Simulation summary

[r2SCAN] ZrTa₈Nb₂ (C2/m), (001) surface, film 21.4 angstroms in thickness: density of states within about 0.2 eV of the Fermi level = 1.271 states/eV per atom
[LDA] ZrMoN (P4/nmm), (100) surface, film 6.4 angstroms in thickness: work function = 3.61 eV
[r2SCAN] CrFe2Pt9 (P4/mmm), neutral Cr-on-Fe antisite, 48-atom cell, from the pure elements (remark: not the ground state): formation energy = -0.17 eV
[PET-OMat-S (machine-learned potential)] CoNi₅PdSb (I2₁2₁2₁): volume = 12.5 Å³/atom
[HSE06] In₄Ga₃P₃Sb₄ (P1), Mg on the In site (MgIn) (site 2 of 4), 1 in every 8 substituted: theoretical widest gap near the Fermi level = 0.406 eV, theoretical gap between filled and empty levels = 0.000 eV
[r2SCAN] ordered InSe₀.₇₅S₀.₂₅, 2D sheet (remark: doubtful): ionization energy = 6.26 eV
[HSE06] Cs₃K₂AuAs₂ (R-3m), (11-20) surface, film 11.9 angstroms in thickness: ionization energy = 2.32 eV
[r2SCAN] Sc₂Pt₂Ga (Immm), (100) surface, film 6.3 angstroms in thickness: mean distance to the nearest neighbour = 2.606 Å, distance between the film's outermost nuclei = 4.287 Å, shortest distance between two atoms = 2.521 Å
[HSE06] TiRuFeGe (F-43m), Si substituting for Ge, 1 in 8: theoretical widest gap near the Fermi level = 1.330 eV, theoretical gap between filled and empty levels = 1.330 eV
[r2SCAN] Y3Sb2Se (P-3m1), (11-20) surface, 6.4 Å film: mean distance to the nearest neighbour = 2.936 Å, distance between the film's outermost nuclei = 4.734 Å, shortest distance between two atoms = 2.786 Å
[PET-MAD-S 1.6+D3(BJ) (machine-learned potential)] Fr₂NaAsBr₆ (Fm-3m), (110) surface, film 7.8 angstroms in thickness: surface energy = 0.28 J/m2
[PET-OMat-S (machine-learned potential)] MnAl₁₂ (Im-3), Si on the Mn site (SiMn), 1 in every 4 substituted: substitution energy = 2.79 eV
[optB88-vdW+U] ordered Mg₀.₇₅Zn₀.₂₅O (C2/m), Li on the Mg site (LiMg) (site 3 of 3), 1 in every 12 substituted: theoretical widest gap near the Fermi level = 2.923 eV, theoretical gap between filled and empty levels = 0.000 eV
[r2SCAN] VGa3 (I4/mmm), (100) surface, 9.2 Å film: theoretical band gap = 0.00 eV
[r2SCAN] Cr₂Pd₉Zn (P4/mmm), Fe on the Cr site (FeCr), 1 in every 8 substituted (remark: not the ground state; doubtful: it includes the strain energy of another functional's geometry): substitution energy = -0.04 eV
[r2SCAN] Sr₂Ir (Fm-3m), (110) surface, film 7.6 angstroms in thickness: surface energy = 0.71 J/m2
[optB88-vdW] HP2-SiS₂ (P2₁/c), Ir on the Si site (IrSi) (site 1 of 3), 1 in every 12 substituted (remark: doubtful): theoretical widest gap near the Fermi level = 0.727 eV
[HSE12s] CaScTaIr₂ (I-4m2), (100) surface, film 8.7 angstroms in thickness: theoretical band gap = 0.00 eV
[HSE06] ordered Ta₀.₅Nb₀.₅W₃ (P4/mmm), neutral Ta monovacancy (VTa), 32-atom cell, chemical potentials of the pure elements (remark: doubtful: it includes the strain energy of another functional's geometry): formation energy = 5.13 eV
[r2SCAN] Y₂Zr₂N₃ (P-1), neutral N monovacancy (VN) (next to 3 Y and 3 Zr), 35 atoms per supercell: density of states within about 0.4 eV of the Fermi level = 0.427 states/eV per atom
[PBEsol] Y3Cu (P4/mmm), (110) surface, 7.3 Å film: work function = 3.04 eV
[PBEsol] BaSc₂Pt₂ (I4/mmm), neutral Sc monovacancy (VSc), 25 atoms per supercell: density of states within about 0.4 eV of the Fermi level = 0.711 states/eV per atom
[LAK] Nb₄N₅ (I4/m), Hf on the Nb site (HfNb), 25% Hf substitution: density of states within about 0.4 eV of the Fermi level = 0.188 states/eV per atom
[r2SCAN+SOC] Pd7Cu4In (P-1), (001) surface, 19.8 Å film: work function = 4.89 eV
[r2SCAN] CaCu2Sb2O4Se2 (P-1), P substituting for Se, 1 in 8: density of states within about 0.4 eV of the Fermi level = 0.322 states/eV per atom
[PBEsol] TaCuZn₂ (P4/mmm) (remark: without LO-TO splitting): highest zone-center phonon frequency = 227 cm-1
[AM05] cotunnite HfO₂, Ti on the Hf site (TiHf), 1 in every 16 substituted: theoretical widest gap near the Fermi level = 2.558 eV, theoretical gap between filled and empty levels = 2.558 eV; vs experiment: undoped HfO2 (monoclinic, P21/c): band gap 5.7 eV
[HSE06] LuScO₂ (R-3m), (11-20) surface, film 5.2 angstroms in thickness (remark: doubtful): work function = 2.75 eV
[vdW-DF-cx] ScPdCuSn (F-43m): density of states within about 0.2 eV of the Fermi level = 0.372 states/eV per atom, mean Fermi velocity = 5.394 10⁵ m/s
[PBEsol] coloradoite (HgTe), Cl on the Te site (ClTe), 1 in every 16 substituted: theoretical gap between filled and empty levels = 0.000 eV
[GAM] BaMgAgGe₂ (I-4m2), Zn on the Ge site (ZnGe), 1 in every 18 substituted (remark: doubtful: it includes the strain energy of another functional's geometry): substitution energy = 0.35 eV
[PBEsol] Ba₂AlSiP (P2₁/m), (010) surface, film 17.3 angstroms in thickness: surface energy = 0.72 J/m2